| Crystal | Case | Method | Remark | Enthalpy at 298 K relative to the separated reactants [kJ/mol] |
|---|---|---|---|---|
| entrance complex for the Al(CH₃CH)(C₂H₅)₂ + HBr abstraction channel of the gas-phase Br + Al(C₂H₅)₃ reaction | spin multiplicity 2 | r2SCAN-D4//ωB97X-D3(BJ) | not checked against measurements | -202.4 |
| encounter complex in the gas-phase protolytic reaction of NbF₅ with CH₃CH₂OH yielding Nb(CH₃CH₂O)F₄ and HF | total electron spin 0 | ωB97M-V//ωB97X-D3(BJ) | not checked against measurements | -99.0 |
| reactant complex of the gas-phase abstraction Co(tmeda)Cl2 + O → Co(CH3N(CH2)CH2CH2N(CH3)CH3)Cl2 + OH | quartet; tmeda: tetramethylethylenediamine | r2SCAN-D4//ωB97X-D3(BJ) | not checked against measurements | -240.0 |
| intermediate in the gas-phase ligand-exchange reaction ReCl₅ + BH₃ → ReHCl₄ + BH₂Cl | multiplicity = 3, bonds present: both old and new | r2SCAN-D4//ωB97X-D3(BJ) | not checked against measurements; strong spin-orbit coupling is left out | -90.3 |
| product complex for the gas-phase silylation reaction MoOF₄ + SiHCl₃ → MoO(SiCl₃)F₃ + HF | total electron spin 0 | PW6B95-D3(BJ)//ωB97X-D3(BJ) | not checked against measurements | 63.8 |
| the product complex of the gas-phase protolysis ScCp2Cl + HI → ScCp2I + HCl | singlet | PW6B95-D3(BJ)//ωB97X-D3(BJ) | not checked against measurements | -43.8 |
| product complex of the gas-phase protolysis Ni(Me-amd)2 + HCOOH → Ni(Me-amd)(HCOO) + HMe-amd | singlet; HMe-amd: N,N'-dimethylacetamidine, Me-amd: N,N'-dimethylacetamidinate | ωB97M-V//ωB97X-D3(BJ) | not checked against measurements | -120.1 |
| the reactant complex of the gas-phase protolysis GeCl2(OH)2 + H2O → GeCl(OH)3 + HCl | singlet | PBE0-D3(BJ)//ωB97X-D3(BJ) | not checked against measurements | -32.9 |
| reactant complex of the gas-phase oxidative addition IrCp + CH3OH → IrH(CH3O)Cp | multiplicity = 3 | ωB97M-V//ωB97X-D3(BJ) | not checked against measurements; strong spin-orbit coupling is left out | -106.6 |
| product complex of the gas-phase ligand exchange Sb(N(CH3)2)3 + SiH2Cl2 → Sb(N(CH3)2)2Cl + SiH2ClN(CH3)2 | total electron spin 0 | r2SCAN-D4//ωB97X-D3(BJ) | not checked against measurements | -82.1 |
| the product complex of the gas-phase ligand exchange HfI4 + Al(N(CH3)2)3 → Hf(N(CH3)2)I3 + Al(N(CH3)2)2I | singlet | PBE0-D3(BJ)//ωB97X-D3(BJ) | not checked against measurements | -188.0 |
| gas-phase RhF₆ + SiCl₄ ligand-exchange product complex before dissociation into RhClF₅ and SiCl₃F | spin quartet | r2SCAN-D4//ωB97X-D3(BJ) | not checked against measurements | -81.6 |
| intermediate in the gas-phase ligand-exchange reaction TaBr₅ + TiCl₄ → TaBr₄Cl + TiBrCl₃ | singlet spin state, old bonds retained alongside the new | PW6B95-D3(BJ)//ωB97X-D3(BJ) | not checked against measurements | -50.9 |
| the product complex of the gas-phase protolysis Rh(MeCp)(chd) + PH3 → Rh(PH2)(chd) + MeCpH | singlet; MeCpH: 1-methylcyclopentadiene, chd: 1,3-cyclohexadiene | ωB97M-V//ωB97X-D3(BJ) | not checked against measurements | 43.6 |
| pre-reaction complex of the gas-phase ligand exchange WHCl₄ + AlH₃ → WH₂Cl₃ + AlH₂Cl | spin multiplicity 2 | ωB97M-V//ωB97X-D3(BJ) | not checked against measurements; strong spin-orbit coupling is left out | -110.8 |
| reactant complex of the gas-phase protolysis ScCp2Cl + HCl → ScCpCl2 + CpH | total electron spin 0 | PW6B95-D3(BJ)//ωB97X-D3(BJ) | not checked against measurements | -42.1 |
| reactant complex (RC) of the gas-phase abstraction reaction Al(N(CH₃)₂)3 + CH₃ → Al(CH₃NCH₂)(N(CH₃)₂)2 + CH₄ | spin multiplicity 2 | PW6B95-D3(BJ)//ωB97X-D3(BJ) | not checked against measurements | -103.8 |
| product complex for the gas-phase protonolysis reaction Ir(CH₃O)₂F₄ + CH₃OH → Ir(CH₃O)₃F₃ + HF | spin quartet | PBE0-D3(BJ)//ωB97X-D3(BJ) | not checked against measurements; strong spin-orbit coupling is left out | -65.8 |
| intermediate in the gas-phase ligand-exchange reaction PtCl₂(CO)₂ + GeH₄ → PtHCl(CO)₂ + GeH₃Cl | singlet state, reacting bonds present: old Pt–Cl and new Pt–H only | ωB97M-V//ωB97X-D3(BJ) | not checked against measurements | 19.3 |
| encounter complex in the gas-phase protolytic reaction of Ru(NH₂)Cl₃ with NH₃ yielding Ru(NH₂)₂Cl₂ and HCl | total electron spin 0 | PBE0-D3(BJ)//ωB97X-D3(BJ) | not checked against measurements | -132.5 |
| encounter complex in the gas-phase protolytic reaction of Ga(CH₃)(OH)₂ with H₂O yielding Ga(OH)₃ and CH₄ | total electron spin 0 | ωB97M-V//ωB97X-D3(BJ) | not checked against measurements | -51.0 |
| pre-reaction complex of the gas-phase ligand exchange TaHI₄ + AlH₃ → TaH₂I₃ + AlH₂I | total electron spin 0 | ωB97M-V//ωB97X-D3(BJ) | not checked against measurements | -118.9 |
| reactant complex (RC) for Sb(N(CH₃)₂)3 + O → Sb(CH₃NCH₂)(N(CH₃)₂)2 + OH, a gas-phase abstraction | multiplicity = 3 | PW6B95-D3(BJ)//ωB97X-D3(BJ) | not checked against measurements | -162.2 |
| intermediate in the gas-phase ligand-exchange reaction Ti(CH₃)₃I + Al(CH₃)₃ → Ti(CH₃)₄ + Al(CH₃)₂I | singlet, not on the pathway, new bonds present alongside those to be cleaved | PBE0-D3(BJ)//ωB97X-D3(BJ) | not checked against measurements | -30.5 |